* Ti-site Mg in amorphous Ti47N33O20, mean over sites: RPBE on r2SCAN geometries (remark: not checked against measurements; a learned potential made the glass; some hops end in hardly any well; sites were chosen for an easy hop of the host's atom) barrier to jump into a neighbouring Ti vacancy 0.27 eV
* Ti-site Ta in amorphous Ti35Al15N50, mean over sites: RPBE on r2SCAN geometries (remark: not checked against measurements; a learned potential made the glass; other atoms move most in some hops; some hops don't start from their lowest state; sites were chosen for an easy hop of the host's atom) barrier to jump into a neighbouring Ti vacancy 0.56 eV, E_a(vacancy hop) − E_a(Ti self-hop), from barrier difference minus vacancy binding 0.01 eV